First-principles data

TlAgTe [No. 62]
functional: DD-r²SCANH with spin-orbit coupling
excess of the least direct gap over the band gap by DD-r2SCANH: 0.11 eV

CsKZrF6 [No. 216]
functional: DD-r²SCANH with spin-orbit coupling
excess of the least direct gap over the band gap by DD-r2SCANH: 0.00 eV

Lu2ZrH2O4 [No. 139]
functional: DD-r²SCANH with spin-orbit coupling
excess of the least direct gap over the band gap by DD-r2SCANH: 1.07 eV

K4Ge2SiTe6 [P1]
functional: DD-r²SCANH with spin-orbit coupling
excess of the least direct gap over the band gap by DD-r2SCANH: 0.05 eV